Task: estimate the r²SCAN+rVV10 result for a slab model of the orthorhombic Pca21 ZrO$_{2}$ (100) surface (free-standing, 6 cation layers) (polar axis c, 1×2 cell, bare, doped with 1 Hf for Zr per 51 Å² cell, dopants in the second cation layer) (remark: this method missed its lab check; the doped film is only metastable; the doped film is only metastable with the dopants in the middle).
Answer: segregation energy from the film's middle (negative if favorable) 0.014 eV per Hf